ScTaN2F2 [P-4m2] was studied in PBEsol, where its calculated bandgap equals 2.41 eV.
Within PBEsol, Zn6MnV [P4/mmm, #123] (under biaxial strain of -1.6% in the (001) plane) (remark: doubtful) is found to have a calculated bandgap of 0.00 eV.
Within AM05, W2Ta2GeSi7 [Imm2, #44] is found to have a calculated bandgap of 0.00 eV.
A sheet of Bi2InSbS6 was studied in PBE, where its calculated bandgap equals 1.04 eV.
Within r2SCAN, cubic perovskite potassium tin triiodide (6 GPa) is found to have a calculated bandgap of 0.00 eV.
Within GW (G₀W₀@PBE), 2H-LiNbS2 [P63/mmc] (-2.4% uniaxial strain along [11-20]) is found to have a calculated bandgap of 1.08 eV.
Experiment gives AlN (P63mc) a band gap of 6.02 eV (298 K, direct). Within GW (G₀W₀@PBE), AlN [P63/mmc] is found to have a calculated bandgap of 6.25 eV.
AlGa2InSb4 [R3m, #160] (-3% axial strain along [11-20] at fixed cross-section) was studied in LDA, where its calculated bandgap equals 0.00 eV.